Calculated properties

Calculations on an SnS-type monolayer of SiGeS2 (Si and S above, Ge and S below) (in a form with no polar shift, on the polar form's lattice) with DFT (r2SCAN) (remark: not checked against measurements; the gap closes away from the polar form, so it's sensitive to the k-mesh) yield a ΔE vs. the polar structure of 1359.56 meV per 4-atom cell.
With DFT (r2SCAN), we obtain for Al incorporated on the Zr sublattice in HfZrO4 in Pc (net spin 1 μB at charge 0 and 0 μB at charge -1) (remark: the same atoms are lower as another defect; from an extrapolated curve; such barriers missed their lab check, and real ones can be far lower) an electron capture barrier from Marcus theory (initial charge state 0) of 1.90 eV.
With r²SCAN+rVV10, we obtain for the etch step *OH + *OH → *O + H2O(g) (H2O forming from OH and a neighbouring OH; once the site has reacted with 2 HCl) on clean rutile GeO2(110) surface (1.07 nm² cell) (remark: not checked against measurements; sensitive to the slab's thickness; the initial surface may have a lower form) a reaction energy ΔE with the products at infinite separation of 3.43 eV and an energy change to the adsorbed products prior to desorption of 1.45 eV.
With LAK with a full core hole on r²SCAN geometries, we obtain for an O atom (neighbours Ga at 1.86 Å (which has 4 O), Zn at 2.00 Å (4 O), Zn at 2.04 Å (5 O), Zn at 2.09 Å (5 O)) in amorphous In-Ga-Zn oxide (In:Ga:Zn = 1:1:2) (defect-free, quenched sample 6, 1 eV broadening, energy scale calibrated to ZnO's measured peak) (remark: not checked against measurements; a learned potential made the glass) an absolute height of the 1st of 2 peaks in the oxygen K-edge absorption spectrum of 1.05 Mb and an O K-edge XAS peak cross-section (peak 2 of 2) of 0.98 Mb.
Calculations on hydrogen interstitial defect in a-Sn-Zn-O, Sn/Zn = 1/2 (154-atom sample no. 2) with DD-PBE0 (remark: a learned potential made the glass; the activation energy is too high, to judge by measurements on In-Ga-Zn oxides) yield an Em (long-range, from the deepest site), q = +1 of 1.38 eV.
With r²SCAN ΔSCF on r²SCAN+rVV10 geometries, we obtain for a surface Ti atom (bonded to 6 O; 1.5 Å below the adsorbate-free surface's top heavy atom) beside intact adsorbed Hf(NMe2)4 on hydroxylated anatase TiO2 (001) facet with 4.7 singly coordinated OH groups per nm² (coverage 0.78 per nm²) (remark: its lab check passed, but had no case like this; the real surface's full reconstruction is left out; its calibration, in a metal, may not carry over; at best metastable, as a reacted form is lower; less sure, as electrons probably drifted into a level that the hole pulls down; less sure for a transition metal in a compound) a BE(Ti 2p3/2) relative to E_vac of the surface prior to adsorption (single-line experimental calibration) of 463.20 eV.
With DFT (r2SCAN), we obtain for an extra Ag atom in amorphous HfSiO4 (charge 0, mean over cells) (remark: not checked against measurements; a learned potential made the glass; charge or spin leaves the guest in some cells) a migration barrier over 10 Å from the lowest-energy site of 1.23 eV.
Calculations on the band of the Si-O stretch of OH bonded to Si (mixed with the bend of OH bonded to Si; motion of the slab's own bonds; the lower in wavenumber of 2 such; 2 modes per cell) at the reacting site after the step O-Hf(C5H5)(OH)2* + H2O → O-Hf(OH)3* + CpH (earlier: HfCp(NMe2)3 binds at O-H and loses NMe2 as HNMe2, then H2O replaces the grafted group's NMe2 with OH, releasing HNMe2 (twice)) on α-cristobalite SiO2(101) with 4.9 single silanols per nm² (1.6 nm² cell) with DFT (PBEsol) (remark: not checked against measurements; the product may have lower forms) yield an integrated IR absorption intensity per cell, polarised along the surface normal of 160 km/mol.
With DFT (r2SCAN), we obtain for hydrogen interstitial (H_i) in a-In-Al-Zn-O with In:Al:Zn = 3:1:2 (remark: a learned potential made the glass; not checked against measurements; the RPA puts such levels lower in energy) a std. dev. over samples of the (+1/-1) CTL (lowest-energy site per charge state, hydride sites only at charge -1) of 0.06 eV.
Calculations on Mn incorporated on the Si sublattice in sinoite (Si2N2O) (net spin 2 μB at charge +1 and 3 μB at charge 0) with HSE06 + one-dimensional multiphonon theory (remark: such values missed their lab check badly, and real capture can be far faster) yield a direct non-radiative multiphonon capture cross-section for holes at 300 K, defect initially in charge state 0 of 1.4e-15 cm², a direct non-radiative multiphonon capture cross-section for holes at 150 K, defect initially in charge state 0 of 2e-15 cm², a direct non-radiative multiphonon capture cross-section for holes at 450 K, defect initially in charge state 0 of 1e-15 cm², a hole trapping coefficient at 300 K via direct multiphonon emission, trap charge state 0 prior to capture of 1e-08 cm³/s and a local Arrhenius activation energy of the cross-section for capturing a hole at charge 0, near 300 K of -0.02 eV.
Calculations on an interstitial N atom in BiSbTe3 in P2/m (an ordered alloy) with hybrid DFT (HSE06) (remark: a lower state may be missing; a further charge may be stable; this method missed its lab check) yield a highest thermodynamically stable charge state of 0.00 e and a lowest stable charge state q of -1 e.
Calculations on W on Mg's site in MgZn3Se4 in P-43m (an ordered alloy) with DFT (r2SCAN) yield a QTAIM charge of the W atom with the defect in the +3 charge state of 1.49 e and a QTAIM charge of the W atom with the defect in the +2 charge state of 1.38 e.
Calculations on Hf on Al's site next to a vacancy of Al in α-Al2O3 in R-3c (charge -1, spin 1/2, about C1 symmetry, nucleus: O with 3 Al at 1.76 to 1.84 Å, 2.7 Å from the atom with the most spin) with r²SCAN on HSE06 geometries (remark: in a test radical the isotropic part was over 25% off the all-electron value) yield an isotropic hyperfine interaction with the oxygen-17 nucleus of -5.17 MHz and a ¹⁷O anisotropic HFCC A_aniso (A∥ = A_iso + 2A_aniso) of -5.58 MHz.
Calculations on the reaction HCOOH* → HCOO* + H* on Ru(10-15) precovered with 0.6 cymene per nm² (1.69 nm² cell, cymene: p-cymene) with optB88-vdW//rev-vdW-DF2 (remark: the same calculation in rev-vdW-DF2 missed its lab check on clean surfaces' barriers; an adsorbed state may be short-lived; the search may have missed a lower arrangement of the layer) yield an energy barrier for the surface reaction from the adsorbed initial state of 0.59 eV.
With PBEsol on HSE06 geometries, we obtain for the Si–vacancy complex (Si_In–V_P) in ZB InP (charge +1, spin 1/2, about Cs symmetry, nucleus: Si with 3 P at 2.28 Å, part of the defect and with the most spin) (remark: the isotropic part lacks core polarization) a ²⁹Si isotropic hyperfine coupling constant of -436 MHz and a ²⁹Si dipolar hyperfine coupling T (A∥ = a_iso + 2T) of -42.9 MHz.
With ωB97X-D3(BJ), we obtain for a ligand-exchange intermediate for VOCl3(g) + Al(C2H5)3(g) → VO(C2H5)Cl2(g) + Al(C2H5)2Cl(g) (singlet, whose only reacting bonds are the old V-Cl and the new V-C) a V-Cl internuclear distance for the bond broken in going from reactants to products of 2.22 Å, a Mayer bond order of the V–Cl bond broken in the reaction of 1.06, an Al-C internuclear distance for the bond broken in going from reactants to products of 2.60 Å, a Mayer bond order of the Al–C bond broken in the reaction of 0.18, a V-C internuclear distance for the bond formed in going from reactants to products of 2.13 Å and a V-C Mayer bond order (bond formed by the reaction) of 0.96.